DFT results

Crystal	Space group	System	Theory	Highest power factor over relaxation time (300 K) [×10¹⁰ W/(m K² s)]	Highest power factor over relaxation time (600 K) [×10¹⁰ W/(m K² s)]	Highest power factor over relaxation time (900 K) [×10¹⁰ W/(m K² s)]
NaSrP	No. 189	conduction-band electrons	r²SCAN + SOC	3.9	12	23
BeTe	F-43m	holes	HSE06 + SOC	5.5	16	31
Rb2PbCl6	No. 225	holes	r²SCAN + SOC	24	37	42
BaGa2O4	No. 182	conduction-band electrons	r²SCAN + SOC	2.6	7.0	13
Sr3MgTa2O9	No. 164	holes	HSE06 + SOC	32	61	75
BiP5	No. 11	conduction-band electrons	HSE06 + SOC	6.6	18	28
BaP8	No. 2	holes	HSE06 + SOC	8.8	18	22
FeSi4P4	P1	electrons	HSE06 + SOC	9.3	25	45